SnMoS3Se (P3m1), at 6 GPa; LDA (VWN); calculated band gap 0.00 eV
HfZrSSe₃ (P3m1, no. 156); GW (G0W0@PBE); calculated band gap 0.84 eV